r²SCAN+rVV10 run on As4BrKO6 (P6/mmm) finished: lowest optical phonon frequency at Γ = 34 cm^-1, highest Γ-point phonon frequency including LO–TO splitting = 810 cm^-1, minimum eigenvalue of the static dielectric tensor = 7.98
r²SCAN+rVV10 run on macedonite (PTO) finished: lowest optical phonon frequency at Γ = 92 cm^-1, highest Γ-point phonon frequency including LO–TO splitting = 815 cm^-1
r²SCAN+rVV10 run on BaCsSb (Pnma) finished: lowest optical phonon frequency at Γ = 36 cm^-1, highest Γ-point phonon frequency including LO–TO splitting = 132 cm^-1
r²SCAN+D4 run on tetragonal bismuth chloride oxide (P4/nmm) finished: lowest optical phonon frequency at Γ = 68 cm^-1, highest Γ-point phonon frequency including LO–TO splitting = 541 cm^-1, minimum eigenvalue of the static dielectric tensor = 11.24